{"compound": "Bi1 Ru1 Te1", "space_group": "P21/c", "method": "r2SCAN + spin-orbit coupling", "remark": "The undoped crystal's own electrons and holes change the coefficient by 10 μV/K or more up to 10¹⁹ per cm³ at 600 K and up to 10²⁰ at 900 K, and the second set's often at heavier doping and lower temperature too. Those values, of which some even have their sign reversed, hang on the gap, and on giving electrons and holes the same relaxation time. r2SCAN usually makes a gap too narrow. HSE06 gives these bands a gap of 0.76 eV", "undoped conductivity over relaxation time (300 K) [×10¹⁸ per Ω m s]": 0.00092, "undoped conductivity over relaxation time (600 K) [×10¹⁸ per Ω m s]": 0.14, "undoped conductivity over relaxation time (900 K) [×10¹⁸ per Ω m s]": 0.98}
{"compound": "Ag2 Ge1 Hg1 Te4", "space_group": "I-4", "method": "r2SCAN + spin-orbit coupling", "remark": "The undoped crystal's own electrons and holes change the coefficient by 10 μV/K or more up to 10¹⁹ per cm³ at 300 K, up to 10¹⁹ at 600 K and up to 10²⁰ at 900 K, and the second set's often at heavier doping and lower temperature too. Those values, of which some even have their sign reversed, hang on the gap, and on giving electrons and holes the same relaxation time. r2SCAN usually makes a gap too narrow. HSE06 gives these bands a gap of 0.33 eV", "undoped conductivity over relaxation time (a, 300 K) [×10¹⁸ per Ω m s]": 0.40, "undoped conductivity over relaxation time (a, 600 K) [×10¹⁸ per Ω m s]": 1.1, "undoped conductivity over relaxation time (a, 900 K) [×10¹⁸ per Ω m s]": 2.5, "undoped conductivity over relaxation time (c, 300 K) [×10¹⁸ per Ω m s]": 0.44, "undoped conductivity over relaxation time (c, 600 K) [×10¹⁸ per Ω m s]": 1.2, "undoped conductivity over relaxation time (c, 900 K) [×10¹⁸ per Ω m s]": 2.3}
{"compound": "Ba1 K4 O12 U3", "space_group": "Im-3m", "method": "r2SCAN + spin-orbit coupling", "undoped conductivity over relaxation time (900 K) [×10¹⁸ per Ω m s]": 0.00059}
{"compound": "Fe(C4H4N8)(SCN)2·2H2O", "space_group": "P-1", "method": "r2SCAN + spin-orbit coupling", "remark": "The undoped crystal's own electrons and holes change the coefficient by 10 μV/K or more up to 10¹⁹ per cm³ at 600 K and up to 10²⁰ at 900 K, and the second set's often at heavier doping and lower temperature too. Those values, of which some even have their sign reversed, hang on the gap, and on giving electrons and holes the same relaxation time. r2SCAN usually makes a gap too narrow. HSE06 gives these bands a gap of 1.83 eV; The holes are so heavy that they may hop rather than move in bands, which the calculation assumes", "undoped conductivity over relaxation time (best conducting, 600 K) [×10¹⁸ per Ω m s]": 0.018, "undoped conductivity over relaxation time (best conducting, 900 K) [×10¹⁸ per Ω m s]": 0.17, "undoped conductivity over relaxation time (second, 600 K) [×10¹⁸ per Ω m s]": 0.014, "undoped conductivity over relaxation time (second, 900 K) [×10¹⁸ per Ω m s]": 0.14, "undoped conductivity over relaxation time (third, 600 K) [×10¹⁸ per Ω m s]": 0.0047, "undoped conductivity over relaxation time (third, 900 K) [×10¹⁸ per Ω m s]": 0.045}
{"compound": "Ce1 Li2 N2", "space_group": "P-3m1", "method": "r2SCAN + spin-orbit coupling", "remark": "The undoped crystal's own electrons and holes change the coefficient by 10 μV/K or more up to 10¹⁸ per cm³ at 900 K, and the second set's often at heavier doping and lower temperature too. Those values hang on the gap, and on giving electrons and holes the same relaxation time. r2SCAN usually makes a gap too narrow. HSE06 gives these bands a gap of 2.68 eV", "undoped conductivity over relaxation time (a, 900 K) [×10¹⁸ per Ω m s]": 0.0041, "undoped conductivity over relaxation time (c, 900 K) [×10¹⁸ per Ω m s]": 0.0045}
{"compound": "cadmium oxide", "space_group": "P3m1", "method": "r2SCAN + spin-orbit coupling", "remark": "The undoped crystal's own electrons and holes change the coefficient by 10 μV/K or more up to 10¹⁹ per cm³ at 300 K, up to 10²⁰ at 600 K and up to 10²⁰ at 900 K, and the second set's often at heavier doping and lower temperature too. Those values, of which some even have their sign reversed, hang on the gap, and on giving electrons and holes the same relaxation time. r2SCAN usually makes a gap too narrow. HSE06 gives these bands a gap of 1.04 eV", "undoped conductivity over relaxation time (a, 300 K) [×10¹⁸ per Ω m s]": 0.23, "undoped conductivity over relaxation time (a, 600 K) [×10¹⁸ per Ω m s]": 1.2, "undoped conductivity over relaxation time (a, 900 K) [×10¹⁸ per Ω m s]": 2.8, "undoped conductivity over relaxation time (c, 300 K) [×10¹⁸ per Ω m s]": 0.17, "undoped conductivity over relaxation time (c, 600 K) [×10¹⁸ per Ω m s]": 1.0, "undoped conductivity over relaxation time (c, 900 K) [×10¹⁸ per Ω m s]": 2.2}
{"compound": "Ag2HgSiS4", "space_group": "I-42m", "method": "r2SCAN + spin-orbit coupling", "remark": "The undoped crystal's own electrons and holes change the coefficient by 10 μV/K or more up to 10¹⁹ per cm³ at 900 K, and the second set's often at heavier doping and lower temperature too. Those values hang on the gap, and on giving electrons and holes the same relaxation time. r2SCAN usually makes a gap too narrow. HSE06 gives these bands a gap of 1.53 eV", "undoped conductivity over relaxation time (600 K) [×10¹⁸ per Ω m s]": 0.0028, "undoped conductivity over relaxation time (900 K) [×10¹⁸ per Ω m s]": 0.065}
{"compound": "Dy1 Ir1 Si3", "space_group": "I4mm", "method": "r2SCAN + spin-orbit coupling", "remark": "The undoped crystal's own electrons and holes change the coefficient by 10 μV/K or more up to 10²¹ per cm³ at 300 K, up to 10²¹ at 600 K and up to 10²¹ at 900 K, and the second set's often at heavier doping and lower temperature too. Those values hang on the overlap, and on giving electrons and holes the same relaxation time. In the DFT code and without spin-orbit coupling, HSE06 gives these bands no gap", "undoped conductivity over relaxation time (a, 300 K) [×10¹⁸ per Ω m s]": 340, "undoped conductivity over relaxation time (a, 600 K) [×10¹⁸ per Ω m s]": 340, "undoped conductivity over relaxation time (a, 900 K) [×10¹⁸ per Ω m s]": 350, "undoped conductivity over relaxation time (c, 300 K) [×10¹⁸ per Ω m s]": 340, "undoped conductivity over relaxation time (c, 600 K) [×10¹⁸ per Ω m s]": 340, "undoped conductivity over relaxation time (c, 900 K) [×10¹⁸ per Ω m s]": 340}